Calculated properties

crystal  symmetry  system  theory  result
Ge2O3F2  P-1, No. 2  600 K  r²SCAN  κL,a 4.0 W/m·K; lattice thermal conductivity along [010] 4.7 W/m·K; lattice thermal conductivity along the c axis 4.1 W/m·K
α-P3N5  C2/c  at 600 K  r²SCAN  lattice thermal conductivity κL 4.9 W/m·K; κL (isotopically pure) 4.9 W/m·K; phonon thermal conductivity κph in grains of size 100 nm 4.5 W/m·K; thermal diffusivity α (lattice only) 1.8 mm²/s; heat capacity at constant volume (Cv) 2.69 MJ/(m³ K); anharmonic phonon linewidth as a percentage of phonon frequency (weighted by heat capacity) 3.9
NiBaC2  Amm2, No. 38  300 K  r²SCAN  κL,a 9.2 W/m·K; lattice thermal conductivity along [010] 13 W/m·K; lattice thermal conductivity along the c axis 13 W/m·K
Tm2SrO4  Pnma, No. 62  300 K  r²SCAN  κL,a 4.1 W/m·K; lattice thermal conductivity along [010] 10 W/m·K; lattice thermal conductivity along the c axis 3.9 W/m·K